First-principles data

[Cu(C2H3N3)2(H2O)3]²⁺(aq), square pyramidal, doublet, ligand bound by 2 ring N, protonated at ring N ×2; ligand, in any protonation state: 1,2,4-triazole by ωB97M-V/SMD//B3LYP-D4 with no outer waters => Cu IAO atomic charge 1.41 e, mean intrinsic atomic orbital charge per 1,2,4-triazole ligand 0.19 e, average IAO charge per water ligand 0.07 e, IAO partial charge of the most positively charged hydrogen atom 0.440 e, spin population ρ_s(Cu) 0.75
[Cu(CH3S)(H2O)2] (solvent: water), distorted T-shaped, singlet, ligand bound by 1 thiol S; ligand, in any protonation state: methanethiolate by ωB97M-V/SMD//B3LYP-D4 with no outer waters => Cu IAO atomic charge 0.62 e, intrinsic atomic orbital charge on the methanethiolate ligand -0.73 e, average IAO charge per water ligand 0.06 e, IAO partial charge of the most positively charged hydrogen atom 0.437 e
[Cu(C3H6NO2)(H2O)4]+ in aqueous media, octahedral, doublet, ligand bound by 1 amine N and 1 carboxyl O; ligand, in any protonation state: β-alaninate by ωB97M-V/SMD//B3LYP-D4 with no outer waters => Cu IAO atomic charge 1.39 e, intrinsic atomic orbital charge on the β-alaninate ligand -0.65 e, average IAO charge per water ligand 0.06 e, IAO partial charge of the most positively charged hydrogen atom 0.436 e, spin population ρ_s(Cu) 0.74
[Cu(C3H5O3)(H2O)4]+ in aqueous media, octahedral, doublet, ligand bound by 1 alcohol OH and 1 carboxyl O, protonated at coordinated alcohol O; ligand, in any protonation state: L-lactate by ωB97M-V/SMD//B3LYP-D4 with no outer waters => Cu IAO atomic charge 1.45 e, intrinsic atomic orbital charge on the L-lactate ligand -0.72 e, average IAO charge per water ligand 0.07 e, IAO partial charge of the most positively charged hydrogen atom 0.440 e, spin population ρ_s(Cu) 0.79
aqueous [Cu(C3H4N2)(OH)], linear, singlet, ligand bound by 1 ring N, protonated at ring N; ligand, in any protonation state: pyrazole by ωB97M-V/SMD//B3LYP-D4 with no outer waters => Cu IAO atomic charge 0.68 e, intrinsic atomic orbital charge on the pyrazole ligand 0.14 e, hydroxide ligand IAO charge -0.82 e, IAO partial charge of the most positively charged hydrogen atom 0.377 e
aqueous [Cu(CN)(H2O)3], roughly tetrahedral, singlet, ligand bound by 1 C; ligand, in any protonation state: cyanide by ωB97M-V/SMD//B3LYP-D4 with no outer waters => Cu IAO atomic charge 0.68 e, IAO charge on the CN ligand -0.82 e, average IAO charge per water ligand 0.05 e, IAO partial charge of the most positively charged hydrogen atom 0.426 e
Cu(C3H2O4)2(H2O)³⁻ (aq), T-shaped, singlet, ligand bound by 2 carboxyl O; ligand, in any protonation state: malonate by ωB97M-V/SMD//B3LYP-D4 with no outer waters => Cu IAO atomic charge 0.71 e, mean intrinsic atomic orbital charge per malonate ligand -1.79 e, IAO-derived charge of the aquo ligand -0.12 e, IAO partial charge of the most positively charged hydrogen atom 0.376 e
[Cu(C5H7O2)(OH)]− in water, T-shaped, singlet, ligand bound by 2 carbonyl O; ligand, in any protonation state: acetylacetonate by ωB97M-V/SMD//B3LYP-D4 with no outer waters => Cu IAO atomic charge 0.69 e, intrinsic atomic orbital charge on the acetylacetonate ligand -0.85 e, hydroxide ligand IAO charge -0.84 e, IAO partial charge of the most positively charged hydrogen atom 0.363 e
[Cu(CH2N5)(OH)(H2O)3] (solvent: water), square pyramidal, doublet, ligand bound by 1 ring N; ligand, in any protonation state: 5-aminotetrazolate by ωB97M-V/SMD//B3LYP-D4 with no outer waters => Cu IAO atomic charge 1.40 e, intrinsic atomic orbital charge on the 5-aminotetrazolate ligand -0.75 e, hydroxide ligand IAO charge -0.77 e, average IAO charge per water ligand 0.04 e, IAO partial charge of the most positively charged hydrogen atom 0.432 e, spin population ρ_s(Cu) 0.74
[Cu(C2H3N3)(H2O)5]²⁺(aq), octahedral, doublet, ligand bound by 1 ring N, protonated at ring N; ligand, in any protonation state: 1,2,4-triazole by ωB97M-V/SMD//B3LYP-D4 with no outer waters => Cu IAO atomic charge 1.44 e, intrinsic atomic orbital charge on the 1,2,4-triazole ligand 0.22 e, average IAO charge per water ligand 0.07 e, IAO partial charge of the most positively charged hydrogen atom 0.441 e, spin population ρ_s(Cu) 0.78
aqueous [Cu(C2H3N)(H2O)3]⁺, distorted tetrahedral, singlet, ligand bound by 1 N; ligand, in any protonation state: acetonitrile by ωB97M-V/SMD//B3LYP-D4 with no outer waters => Cu IAO atomic charge 0.77 e, intrinsic atomic orbital charge on the acetonitrile ligand 0.08 e, average IAO charge per water ligand 0.05 e, IAO partial charge of the most positively charged hydrogen atom 0.428 e
[Cu(NH2OH)(OH)] (solvent: water), linear, singlet, ligand bound by 1 amine N, protonated at O on N; ligand, in any protonation state: hydroxylamine by ωB97M-V/SMD//B3LYP-D4 with no outer waters => Cu IAO atomic charge 0.68 e, IAO charge on the NH2OH ligand 0.13 e, hydroxide ligand IAO charge -0.81 e, IAO partial charge of the most positively charged hydrogen atom 0.425 e
[Cu(C4H4NO2)(H2O)] (solvent: water), linear, singlet, ligand bound by 1 amide N; ligand, in any protonation state: succinimidate by ωB97M-V/SMD//B3LYP-D4 with no outer waters => Cu IAO atomic charge 0.68 e, intrinsic atomic orbital charge on the succinimidate ligand -0.79 e, IAO-derived charge of the aquo ligand 0.11 e, IAO partial charge of the most positively charged hydrogen atom 0.447 e